DFT results

We ran r2SCAN on an N vacancy with added F near the Si2N2O/Si(001) interface (0.2 Å into the Si from interface 1) (remark: one site in one model; not checked against measurements) and found that its energy of the passivation reaction with respect to free F2 molecules, for a Fermi level at the center of the Si bandgap (negative values exothermic) is -4.35 eV and its reaction energy ΔE of defect + HF → passivated defect + 1/2 H2 (Fermi level at Si midgap, negative when exothermic) is -1.54 eV. We ran HSE06 on an O vacancy with added F near the interface of amorphous HfO2 on amorphous Al2O3 (5.0 Å into the amorphous Al2O3 from interface 1) (remark: one site in one model; includes a wider rearrangement of the stack; a lower state of another sort isn't counted; an unsure charge correction; a lower structure may be missing; not checked against measurements) and found that its reaction energy of passivation with F2 as the atomic reservoir, E_F at midgap of amorphous HfO2 (negative if exothermic) is -4.99 eV and its energy of reaction for passivation from HF with 1/2 H2 given off, Fermi energy at midgap of amorphous HfO2 (negative = exothermic) is -2.09 eV.